First-principles data

- near-interface Se vacancy with one extra O atom in the a-Al2O3/1L WSe2 stack, 1.6 Å from interface 1 in monolayer WSe2: HSE06+D3(BJ) (remark: one site in one model; a metastable level; includes a wider rearrangement of the stack; an unsure charge correction; this method missed its lab check) transition level above valence band of monolayer WSe2 (-1/-2) 1.34 eV
- W_Hf near the a-HfO2/monolayer WSe2 interface, interface 1, depth 2.7 Å into a-HfO2, 7 oxygen neighbors: HSE06+D3(BJ) (remark: one site in one model; one charge is only metastable; the glass itself may hold the carrier; includes a wider rearrangement of the stack; not converged with the cell's size; this method missed its lab check) transition level above valence band of monolayer WSe2 (0/-1) 2.10 eV, transition level below conduction band of monolayer WSe2 (0/-1) -0.35 eV, transition level above valence band of amorphous HfO2 (0/-1) 4.45 eV, transition level below conduction band of amorphous HfO2 (0/-1) 1.11 eV, transition level above valence band of monolayer WSe2 (-1/-2) 2.16 eV, transition level below conduction band of monolayer WSe2 (-1/-2) -0.41 eV